Within a calculation of effective masses (r2SCAN on HSE06's structure, without spin-orbit coupling), Rb4CdSbCl3 (No. 31) is found to have a larger of mean me* and mean mh* at the r²SCAN level of 0.29 m0.